Al_6 cluster on the bare buckled-dimer Ge(100) surface in its p(2×2) cell, lowest-energy 3D or upright configuration / r2SCAN+rVV10 (remark: an atom lies within the surface) / shortest Al-Al distance in the cluster 2.58 Å / shortest distance to a surface Ge atom 2.51 Å / total Hirshfeld spin moment of the cluster 0.0 μB / cluster–support adhesion energy, E_adh (gas-phase cluster fixed in the adsorbed geometry as reference, positive for binding) 9.51 eV
amorphous In-Ga oxide (In:Ga = 1:5), O atom (neighbours Ga at 1.86 Å (which has 5 O), Ga at 1.87 Å (4 O), Ga at 1.90 Å (5 O); 3.82 Å from the defect) at an O vacancy (charge 0; the missing O was bonded to 3 Ga; nearest metals Ga at 1.5 Å, Ga at 1.8 Å, Ga at 2.1 Å, Ga at 3.2 Å and Ga at 3.5 Å) / r2SCAN ΔSCF (remark: not checked against measurements; a learned potential made the glass) / O 1s BE shift vs. mean O BE of the defect-free film 0.55 eV
freestanding monolayer 2H-WS2 under 2% biaxial tension with one W vacancy / rev-vdW-DF2 (remark: such values missed their lab check) / charge-state transition level (-2/-1) referenced to the VBM 1.84 eV / charge-state transition level (-2/-1) under the CBM -0.39 eV / (-1/-2) charge transition level relative to the vacuum level -4.03 eV
amorphous In-Ga-Zn oxide (In:Ga:Zn = 1:3:2), O atom (neighbours Ga at 1.85 Å (which has 4 O), Ga at 1.99 Å (4 O), Zn at 1.99 Å (4 O), In at 2.37 Å (5 O); 2.45 Å from the defect) at an O vacancy (charge 0; the missing O was bonded to 2 In and 1 Ga; nearest metals In at 1.6 Å, Ga at 1.9 Å, In at 2.0 Å, Ga at 3.2 Å and Ga at 3.2 Å) / r2SCAN with half a core hole (remark: such values missed their lab check; a learned potential made the glass) / O K-edge onset energy relative to that of the same atom in the defect-free cell -1.05 eV / ΔE_centroid (O K-edge XAS, relative to the same atom without the defect) -0.17 eV